{"formula": "SnTe2", "sg": "Fd-3m", "case": "-1.5% biaxial strain in the (001) plane", "xc": "r2SCAN", "remark": "doubtful: it includes the strain energy of another functional's geometry", "strain energy [meV/atom]": 11.27}
{"formula": "tetragonal BST 50/50 (BaSrTi2O6)", "sg": "P4/mmm, tetragonal", "case": "+1% [001] uniaxial strain, lateral dimensions fixed", "xc": "PBEsol", "strain energy [meV/atom]": 1.129, "longitudinal stress in uniaxial tension (+) or compression (−) [GPa]": 3.152}
{"formula": "graphite (carbon)", "sg": "P63/mmc, hexagonal", "case": "ε_biax = +1% in the (0001) plane", "xc": "vdW-DF", "strain energy [meV/atom]": 6.293, "avg. in-plane stress (+ = tension) [GPa]": 10.57}
{"formula": "Sc4InGaN6", "sg": "C2/m", "case": "-4.5% biaxial strain in the (001) plane, other dimensions held", "xc": "PET-OMat-S+D3(BJ) (machine-learned potential)", "strain energy [meV/atom]": 77.33, "avg. in-plane stress (+ = tension) [GPa]": -27.84}